Within HSE06, the (100) surface of intermetallic BaSr₂Zn₄ [Immm, No. 71] (8.8 Å thick film) is found to have a vacuum work function of 2.76 eV. Within HISS, the (101) surface of Fe8Si [I4/mmm] (6.2 Å film) is found to have a vacuum work function of 3.87 eV. The (010) surface of MgHf5N6 [C2/m] (4.7 Å film) was studied in BEEF-vdW, where its vacuum work function equals 3.85 eV. The (11-20) surface of Nb4InC2Bi [P-6m2] (6.5 Å film) was studied in r2SCAN, where its vacuum work function equals 3.83 eV. Within HSE06, the (112̄0) surface of strontium niobium oxide (SrNbO₃) [R3̄c, No. 167] (11.4 Å thick film) is found to have a vacuum work function of 2.48 eV. The (112̄0) surface of zirconium tantalum aluminum carbide (Zr₃Ta₂AlC₂) [P3m1, No. 156] (7.9 Å thick film) was studied in r2SCAN, where its vacuum work function equals 3.23 eV. Within PBEsol, the (010) surface of Ga2Al2AsSb3 [Cm] (6.4 Å film) (remark: doubtful) is found to have a vacuum work function of 4.89 eV. A (100) film of La2Rh2Pd (about 9 Å thick (on the ordered crystal's own axes)) was studied in HSE06, where its vacuum work function equals 2.98 eV. As_Se (next to 1 Hf and 2 Ti) in a sheet of hafnium titanium vanadium selenide (Hf₂Ti₂VSe₁₀) (5% As-doped) was studied in HSE06 (remark: doubtful), where its vacuum work function equals 5.81 eV. The (112̄0) surface of Y₂Cu₂GeSn [P3m1, No. 156] (6.5 Å thick film) was studied in r2SCAN, where its vacuum work function equals 4.15 eV. The (100) surface of praseodymium rhodium silicide (PrRh₂Si₂) [I4/mmm, No. 139] (4.0 Å thick film) was studied in vdW-DF2, where its vacuum work function equals 4.40 eV. The (001) surface of hafnium niobium nitride (Hf₄NbN₄) [I4/m, No. 87] (9.1 Å thick film) was studied in HSE06, where its vacuum work function equals 2.88 eV. The (112̄0) surface of Al₂BP₂As [P3m1, No. 156] (5.5 Å thick film) was studied in PBEsol+D3(BJ), where its vacuum work function equals 4.93 eV. Within PBEsol, a (001) film of intermetallic Hf₂IrPd (slab thickness of about 9 Å, indexed in the ordered cell, Ir atoms nearest the surface replaced with Co) is found to have a vacuum work function of 3.97 eV. Within PBEsol, the (11-20) surface of Hf4InC2Sb [P-6m2] (5.0 Å film) is found to have a vacuum work function of 3.85 eV. The (101̄1) surface of yttrium aluminum silicide (YAlSi₂) [P3̄m1, No. 164] (10.1 Å thick film) was studied in vdW-DF2, where its vacuum work function equals 4.06 eV.